* amorphous InGaZnO4, O atom (bonded to 1 Ga and 2 Zn; 3.39 Å from the defect) at interstitial H (charge +1; as a hydroxyl; nearest metals Zn at 2.3 Å, Zn at 2.3 Å, Zn at 2.6 Å, Zn at 2.6 Å and In at 2.8 Å): LAK on r²SCAN geometries (remark: such values missed their lab check; a learned potential made the glass) quadrupole coupling C_Q of ¹⁷O 3.95 MHz